Calculated properties

When Al(N(CH3)2)Cl adsorbed on Al/Rh-terminated RhAl(110) is calculated with RPBE//rev-vdW-DF2 (remark: the same calculation in rev-vdW-DF2 missed its lab check), the formation energy E_f with respect to solid aluminum and gaseous CH4, NH3, HCl and H2 is -0.33 eV. When AlH(CH3)2I adsorbed at the Al-terminated γ-TiAl(110) surface is calculated with rev-vdW-DF2 (remark: this method missed its lab check; an adsorbate has partly split; some starts fell apart, so it may be short-lived), the E_f (vs. Al(s), CH4(g), HI(g), H2(g)) is -1.22 eV.